First-principles data

CdSbO2F [P21/m, no. 11], 2D slab, 1L by HSE06+D3 → cleavage energy 0.9 J/m²
ordered MoSe0.5Te1.5 [Pm, no. 6], 2D slab, 1L by rVV10 → cleavage energy 0.4 J/m²
LaAt3 [Cmcm, no. 63], 2D slab, 1L by DFT (LDA) → cleavage energy 0.1 J/m²
Ni5GeS2 [I4/mmm, no. 139], 2D slab, layer count 2 by DFT (LDA) → cleavage energy 0.5 J/m²
VOF3 [Cmc21], sheet, 2 layers by HSE06+D3 → cleavage energy 0.2 J/m²
ScSb5Se3Te6 [Cm, no. 8], 2D slab, layer count 2 by r²SCAN+D3(BJ) → cleavage energy 0.3 J/m²
diindium tritelluride [P1, no. 1], 2D slab, 1L by rVV10 → cleavage energy 0.4 J/m²
AlPSiS [P3m1, no. 156], 2D slab, layer count 3 by DFT (LDA) → cleavage energy 0.2 J/m²